1. SnGeF4 in C222_1, no. 20: HSE06 (remark: doubtful: it includes the strain energy of another functional's geometry) enthalpy of mixing ΔH_mix from the P41212 end members SnF2 and GeF2 0.726 meV atom⁻¹